Within RPBE//rev-vdW-DF2, the loss of one H atom from adsorbed HCHO to the Mo(110) surface, leaving HCO* and H*, at an oxygen precoverage of 10.7 atoms per nm² (slab cell with a surface area of 1.12 nm²) (remark: the layer has a lower arrangement that the search missed; any barrier to entering the layer is left out) is found to have an apparent activation energy relative to the gas-phase reactant of -0.23 eV. the reaction Ru(CH2CHCHCH2)(PhEt)* → Ru(CH2CHCCH2)(PhEt)* + H* on Ru(10-15) precovered with 11.8 H per nm² (1.69 nm² cell, PhEt: ethylbenzene) was studied in RPBE//rev-vdW-DF2, where its apparent activation energy relative to the gas-phase reactant equals 0.90 eV.